[r²SCAN+SOC] TiNb5NiPt in Pmm2, no. 25, +0.75% biaxial strain in the (100) plane: computed band gap = 0.00 eV
[r²SCAN-L] Mg3Nb2Se8 in C2/m, no. 12: computed band gap = 1.44 eV
[DD-RSH-CAM] rhombohedral potassium metaniobate in R3m, no. 160, -4.5% biaxial strain in the (11-20) plane: computed band gap = 4.57 eV
[LAK] Ti4Ga2Sn5Ge in Cm, no. 8: computed band gap = 0.00 eV
[r²SCAN] Cr5Ge in Cmmm: computed band gap = 0.00 eV
[HISS] ZrTeFI in R3m, no. 160, on the lattice of ZrTeHI: computed band gap = 0.99 eV
[HSE06] sodium hydroselenide in P21/m, no. 11: computed band gap = 3.51 eV
[HSE06] ScCuPb in P63mc: computed band gap = 0.00 eV
[HISS] vanadium(II) selenide in P63/mmc, no. 194, +1.2% biaxial strain in the (10-10) plane (remark: not the ground state): computed band gap = 2.40 eV
[SG4] Ca2Zn4AlSi3 in C222, no. 21: computed band gap = 0.00 eV
[PBEsol] NiAs-type platinum monobismuthide in P63/mmc, no. 194: computed band gap = 0.00 eV [measured: band gap 0 eV (B8_1, a metal, no gap)]
[HSE06] Ti4ZrFe5 in P4/mmm, no. 123, at 6 GPa: computed band gap = 0.00 eV
[HSE06] Sr3Mg2Li2As4 in P-3m1, no. 164: computed band gap = 1.75 eV
[TPSSh] Cs4CdZnSn2 in C2/m, no. 12: computed band gap = 0.87 eV
[HSE06] Sn2SeSO10 in C2, no. 5, at 4.5 GPa: computed band gap = 4.55 eV
[HISS] stannite Cu2HgGeS4 in I-42m, no. 121, -3% biaxial strain in the (110) plane: computed band gap = 1.56 eV [measured: unstrained Cu2HgGeS4 (high-temperature orthorhombic, Pmn21): band gap 1.6 eV]
[PBE0] ScGaAl2O6 in P-3m1, no. 164, +3% uniaxial strain along [0001], other dimensions held: computed band gap = 5.74 eV
[r²SCAN0] In2Ga2P3As in P3m1: computed band gap = 1.78 eV
[r²SCAN] Hg8S6TeSe in Pm, no. 6: computed band gap = 0.00 eV
[PBEsol+SOC] PtPd3Co4 in I4/mmm: computed band gap = 0.00 eV
[HSE12s] BaEu2Cu6Al3 in C2/m, no. 12, +1.2% biaxial strain in the (010) plane: computed band gap = 0.00 eV
[v2-sregTM] Sr2Y2O5 in P4/mmm, no. 123: computed band gap = 2.20 eV
[HISS] TiIrCu4 in F-43m, -1.2% biaxial strain in the (001) plane: computed band gap = 0.00 eV
[r²SCAN] L12 Pt3Ag in Pm-3m, +1% uniaxial strain along [110]: computed band gap = 0.00 eV